Simulation summary

| Compound | System | Functional | Remark | Mean bond length of Nb [Å] | Shortest bond of Nb [Å] | Effective coordination number of Nb | Largest displacement of Nb from its ideal site [Å] | Largest displacement of O from its ideal site [Å] |
|---|---|---|---|---|---|---|---|---|
| perovskite BaTiO3 with 2 K for Ba and 2 Nb for Ti per 8 formula units | stress-free monoclinic Cm structure, one SQS configuration | r2SCAN+rVV10 | not checked against measurements | 1.989 | 1.946 | 5.8 | 0.10 | 0.06 |